Crystal, Space group, Case, Method, Remark, Result
the gas-phase reaction SnH3Br → SnH2 + HBr, -, -, PBE0-D3(BJ), not checked against measurements, reaction enthalpy at 298 K 181.1 kJ/mol; reaction entropy at 298 K and 1 bar 140 J/(mol K)
O vacancy near the interface of a-SiO2 on ML MoS2, -, "within a-SiO2, 2.7 Å beyond interface 1, first shell of 2 Si", HISS, one site in one model; not converged with the cell's size; the same calculation in HSE06 missed its lab check, effective correlation energy U (charge +1) -0.63 eV
GaN (P63mc) with S on 6.25% of the N sites (2.7×10²¹ cm⁻³), -, "periodic array of neutral dopants, at the undoped r2SCAN lattice, no spin-orbit coupling", TASK on r2SCAN geometries, not checked against measurements; its carriers are neither clearly free nor bound; the conduction band edge is ill-defined, shift on doping of the lowest level into which the conduction band edge splits -0.412 eV; spectral weight of the lowest level into which the conduction band edge splits 71 %; shift on doping of the second-lowest level into which the conduction band edge splits 1.111 eV; spectral weight of the second-lowest level into which the conduction band edge splits 22 %
gas-phase ion-pair formation e⁻ + Br2 → Br⁺ + Br⁻ + e⁻, -, parent molecule: bromine, CCSD(T)//ωB97X-D3(BJ), not checked against measurements, thermochemical threshold energy at 0 K 10.25 eV
hydroxylated α-Al2O3(0001) slab carrying 15.3 bridging OH groups per square nanometer of surface, -, "B atom (bonded to 3 Br, and to O of the surface) of intact adsorbed BBr3, areal coverage of 0.73 per square nanometer", r2SCAN+rVV10, a bond of the surface opens, shortest bond length B-Br 2.05 Å; longest bond length B-Br 2.07 Å; bond length B-O (to the surface) 1.45 Å; height above the adsorbate-free surface's top heavy atom 2.0 Å
the second transition state in the aqueous cleavage of the Al-N bond of [Al(OH)3-NH2]⁻ (a cluster model of AlN in an alkali) by HF2⁻, -, "3 further explicit waters, etchant at 1 mol/L, a path on which the metal first binds the new group; at this point: Al-N breaks", ωB97M-V/SMD//B3LYP-D4, continuum solvation is poor at so high a charge, Al-N Wiberg bond order (bond to the leaving group) 0.10; intrinsic atomic orbital charge on the central Al 1.50 e; intrinsic atomic orbital charge on the leaving N -0.84 e
hydroxylated monoclinic HfO2 (-111) facet with 2.3 terminal OH and 2.3 μ-OH groups per nm², -, "Hf atom (in C9H21HfO3; bonded to 3 O, and to 2 O of the surface) of the adsorbed product of the step O-H* + Hf(OiPr)4 → O-Hf(OiPr)3* + iPrOH, areal coverage of 0.76 per square nanometer", HSE06 ΔSCF on r2SCAN+rVV10 geometries, "its lab check passed, but had no case like this; its calibration, in a metal, may not carry over; the product may have lower forms; less sure for a transition metal in a compound", "core-level Hf 4f7/2 binding energy (from the vacuum level of the adsorbate-free surface, calibrated to one measured line) 21.26 eV"
bare Pt(111) surface, -, "MoCl5 adsorbed on a full inhibitor layer of aniline (bound by aniline → aniline*; 1.8 per nm²), supercell area 1.67 nm², p_gas = 10 Pa", transition-state theory on r2SCAN+rVV10, not checked against measurements; with estimated vibrations, "log10 of the equilibrium fractional coverage by the intact molecule, ignoring reactions (400 °C) 0.0"
CuAl2, I4/mcm, Sb on Cu's site, LAK + defect scattering theory, not checked against measurements, residual resistivity in the dilute limit (averaged over directions) 4.55 μΩ cm per at.%
a-InGaZnO (In:Ga:Zn = 1:2:1), -, "O atom (neighbours Ga at 1.84 Å (which has 5 O), Ga at 1.87 Å (5 O), In at 2.08 Å (5 O)), defect-free, melt-quenched sample 3, broadened by 1 eV, energy scale aligned to the experimental peak of ZnO", r2SCAN with a full core hole, such values missed their lab check; a learned potential made the glass, onset of the O K-edge absorption (where the cross-section reaches 0.25 Mb) 532.41 eV; centroid of the O K-edge absorption (over 528 to 548 eV) 538.95 eV; peak energy of the O K-edge absorption (1st of 4 peaks) 534.1 eV; peak energy of the O K-edge absorption (2nd of 4 peaks) 538.3 eV; peak energy of the O K-edge absorption (3rd of 4 peaks) 540.3 eV; peak energy of the O K-edge absorption (4th of 4 peaks) 542.9 eV
clean (10-10) face of beta-Si3N4, -, "etch step CHF3(g) → CHF2 (on 1 N) + F (on 1 Si), with the surface's N-Si parted (CHF3 breaking its C-F bond), 1.32 nm² supercell", rev-vdW-DF2//r2SCAN+rVV10, not checked against measurements, adsorption energy before reaction (negative if bound) -0.48 eV; reaction energy (from the separated reactants to the product) -4.42 eV
gaseous Al(Me-amd)Cl2, -, "10 Pa in 100 Pa of N2, Me-amd: N,N'-dimethylacetamidinate", unimolecular rate theory on ωB97M-V//PBE0-D3(BJ), this method missed its lab check on main-group rates, log10 of an upper bound on the total one-step unimolecular decomposition rate in s⁻¹ (100 °C) -22.8; log10 of an upper bound on the total one-step unimolecular decomposition rate in s⁻¹ (200 °C) -15.1; log10 of an upper bound on the total one-step unimolecular decomposition rate in s⁻¹ (300 °C) -10.0; log10 of an upper bound on the total one-step unimolecular decomposition rate in s⁻¹ (400 °C) -6.4; temperature at which an upper bound on the total one-step unimolecular decomposition rate reaches 0.01 s⁻¹ 585 °C
"Ir cluster of 4 atoms on the Si(111) surface, each top Si site bearing a single CH3", -, "lowest total energy among the structures sampled, no cluster-surface reaction", DFT (PBEsol), the same calculation in r2SCAN+rVV10 missed its lab check; rests on an intact structure that is metastable against reacting with the surface, energy to split into adsorbed clusters of 2 and 2 atoms 5.52 eV
bare W(110), -, "trimethylaluminium adsorbed on a full inhibitor layer of (dimethylamino)trimethylsilane (bound by SiMe3(NMe2) → SiC5H14N* + ½ H2; 2.0 per nm²), less one molecule per cell,, 1.48 nm² cell", r2SCAN+rVV10, not checked against measurements, molecular adsorption energy (negative if bound) -2.21 eV
intermetallic BaCu, "P63/mmc, No. 194", r2SCAN lattice parameters and atomic positions, DFT (PBEsol), "without dispersion, so weakly bound layers or chains may lie too far apart", mean Fermi velocity 4.90 ×10⁵ m/s
product complex of the gas-phase ligand exchange Pt(MeCp)(CH3)3 + AlH3 → PtH(CH3)3 + AlH2(MeCp), -, singlet state, ωB97X-D3(BJ), -, entropy at 298 K and 1 bar relative to the separated reactants -163.4 J/(mol K); Pt-Al distance (additional bond between the two reactants) 2.47 Å; Pt-Al Mayer bond order (additional bond between the two reactants) 0.40; Pt-H distance (additional bond between the two reactants) 1.74 Å; Pt-H Mayer bond order (additional bond between the two reactants) 0.43; C-Al distance (additional bond between the two reactants) 2.05 Å
"monoclinic (P21/c) Hf0.5Zr0.5O2 with Y on 3.12% of the cation sites, Ga on 3.12% of the cation sites and compensating vacancies on 1.56% of the O sites", -, "stress-free, one quasi-random Hf15Zr15YGaO63 cell", DFT (LDA), not checked against measurements, energy relative to the polar Pca21 phase -36.2 meV per formula unit
TiB2 (titanium boride), "P6/mmm, No. 191", silicon interstitial migration, DFT (r2SCAN), -, Bader charge of Si (at the transition state) 1.04 e; magnetic moment of Si (at the transition state) 0.0 μB; relaxation volume (at the transition state) 19.0 Å³; shortest Si-B distance (at the transition state) 1.92 Å; shortest Si-Ti distance (at the transition state) 2.04 Å
single Hf atom on freestanding pristine monolayer GaS, -, -, rev-vdW-DF2 on r2SCAN+rVV10 geometries, "the same calculation in r2SCAN+rVV10 missed its lab check; may not be converged; the highest hop lies on one face, not in the crossing", energy relative to the free atom (at the transition state for passing through) -1.12 eV
Ru(0001) with 4.0 F per nm² on its terrace, -, "etch step *RuO + *F → RuOF(g) (the Ru is an adatom, and takes F from the terrace), 1.01 nm² cell", rev-vdW-DF2//r2SCAN+rVV10, not checked against measurements; a structure isn't fully relaxed; its electronic state is in doubt; the open-shell product is less sure, desorption energy of the gaseous product 4.53 eV; desorption energy of the gaseous product (from its lowest adsorbed form found) 5.11 eV
"bare α-quartz SiO2(0001), closed by siloxane bridges", -, "recoil ejection of O from the surface, kick along the outward normal to the O atom, which has 2 O-Si bonds to the surface and is outermost, 1.44 nm² cell at 0 K, one trajectory after a recoil of 10.5 eV", r2SCAN molecular dynamics, -, gain in potential energy (at 4.93 fs) 2.00 eV; gain in potential energy (at 10.93 fs) 5.48 eV; gain in potential energy (at 20.11 fs) 7.86 eV; gain in potential energy (at 33.93 fs) 8.78 eV; gain in potential energy (at 54.65 fs) 8.88 eV
gas-phase dissociation SnH(NMe2)2⁻ → SnH(NMe2) + NMe2⁻, -, -, ωB97M-V//ωB97X-D3(BJ), not checked against measurements, dissociation energy at 0 K 2.57 eV
the reaction Si2H6* → 2 SiH3* on Rh(111) precovered with 6.0 Cl per nm², -, 1.01 nm² cell, r2SCAN+rVV10//rev-vdW-DF2, "the same calculation in rev-vdW-DF2 missed its lab check on clean surfaces' barriers; the path may rise further; only an estimate, as no saddle converged; the slab's lower magnetic state isn't used; further bonds break past the saddle", energy of the transition state relative to the gas-phase reactant -0.36 eV
AbbA BccB stacking configuration of a parallel GaSe bilayer, -, "stacking read from the bottom up, capitals denote anions, doped in a symmetric double-gate geometry, carrier temperature 300 K, ions clamped, steps taken as upper minus lower vacuum after extrapolating each to halfway between the outermost atomic planes", rev-vdW-DF2, the same calculation in r2SCAN+rVV10 missed its lab check, electrostatic potential step with 3×10¹³ electrons per cm² -19.7 mV